Simulation summary

[r2SCAN+U] TiTaV2O6 in P1, at 600 K: cubic anharmonicity of the forces at classical thermal amplitudes as a percentage of the harmonic term = 25, four-phonon percentage of the total scattering rate of heat-carrying phonons = 6, tunnelling contribution as a percentage of thermal conductivity = 8
[r2SCAN] monoclinic Na2CeS3 in C2/m, temperature: 300 K: cubic anharmonicity of the forces at classical thermal amplitudes as a percentage of the harmonic term = 20, four-phonon percentage of the total scattering rate of heat-carrying phonons = 12, tunnelling contribution as a percentage of thermal conductivity = 11
[r2SCAN] trigonal Ho2O2Se in P-3m1, temperature: 600 K: cubic anharmonicity of the forces at classical thermal amplitudes as a percentage of the harmonic term = 20, four-phonon percentage of the total scattering rate of heat-carrying phonons = 11, tunnelling contribution as a percentage of thermal conductivity = 2
[r2SCAN+U] tetragonal NiAlCrO4 in P4_1, temperature: 600 K: cubic anharmonicity of the forces at classical thermal amplitudes as a percentage of the harmonic term = 20, four-phonon percentage of the total scattering rate of heat-carrying phonons = 6, tunnelling contribution as a percentage of thermal conductivity = 20
[r2SCAN] La3Gd5O12 in I212121, at 600 K: cubic anharmonicity of the forces at classical thermal amplitudes as a percentage of the harmonic term = 22, four-phonon percentage of the total scattering rate of heat-carrying phonons = 6, tunnelling contribution as a percentage of thermal conductivity = 22
[r2SCAN] monoclinic LiPr2OsO6 in P2_1/c, temperature: 600 K: cubic anharmonicity of the forces at classical thermal amplitudes as a percentage of the harmonic term = 22, four-phonon percentage of the total scattering rate of heat-carrying phonons = 12, tunnelling contribution as a percentage of thermal conductivity = 26
[r2SCAN+U] trigonal NiRuSbO6 in P-31c, temperature: 600 K: cubic anharmonicity of the forces at classical thermal amplitudes as a percentage of the harmonic term = 18, four-phonon percentage of the total scattering rate of heat-carrying phonons = 9, tunnelling contribution as a percentage of thermal conductivity = 8
[r2SCAN] orthorhombic SrCuScSe2S in Cmcm, temperature: 600 K: cubic anharmonicity of the forces at classical thermal amplitudes as a percentage of the harmonic term = 28, four-phonon percentage of the total scattering rate of heat-carrying phonons = 18, tunnelling contribution as a percentage of thermal conductivity = 16
[r2SCAN] SrMgSi in Pnma, at 300 K: cubic anharmonicity of the forces at classical thermal amplitudes as a percentage of the harmonic term = 18, four-phonon percentage of the total scattering rate of heat-carrying phonons = 5, tunnelling contribution as a percentage of thermal conductivity = 4
[r2SCAN] monoclinic SrGaTaO5 in C2/c, temperature: 300 K: cubic anharmonicity of the forces at classical thermal amplitudes as a percentage of the harmonic term = 16, four-phonon percentage of the total scattering rate of heat-carrying phonons = 10, tunnelling contribution as a percentage of thermal conductivity = 11
[r2SCAN] tetragonal HfTiSi2O8 in I-4m2, temperature: 300 K: cubic anharmonicity of the forces at classical thermal amplitudes as a percentage of the harmonic term = 12, four-phonon percentage of the total scattering rate of heat-carrying phonons = 4, tunnelling contribution as a percentage of thermal conductivity = 4
[r2SCAN] La2O3 in R-3c, at 300 K: cubic anharmonicity of the forces at classical thermal amplitudes as a percentage of the harmonic term = 16, four-phonon percentage of the total scattering rate of heat-carrying phonons = 4, tunnelling contribution as a percentage of thermal conductivity = 7
[r2SCAN+rVV10] cubic Pr3Au3Sb4 in I-43d, temperature: 300 K: cubic anharmonicity of the forces at classical thermal amplitudes as a percentage of the harmonic term = 19, four-phonon percentage of the total scattering rate of heat-carrying phonons = 4, tunnelling contribution as a percentage of thermal conductivity = 8
[r2SCAN] monoclinic Gd2TiO5 in P2_1/c, temperature: 600 K: cubic anharmonicity of the forces at classical thermal amplitudes as a percentage of the harmonic term = 21, four-phonon percentage of the total scattering rate of heat-carrying phonons = 15, tunnelling contribution as a percentage of thermal conductivity = 37
[r2SCAN] monoclinic Hf(AsO4)F in C2/m, temperature: 300 K: cubic anharmonicity of the forces at classical thermal amplitudes as a percentage of the harmonic term = 14, four-phonon percentage of the total scattering rate of heat-carrying phonons = 11, tunnelling contribution as a percentage of thermal conductivity = 8
[r2SCAN] YVO4 in I41/amd, at 300 K: cubic anharmonicity of the forces at classical thermal amplitudes as a percentage of the harmonic term = 14, four-phonon percentage of the total scattering rate of heat-carrying phonons = 8, tunnelling contribution as a percentage of thermal conductivity = 5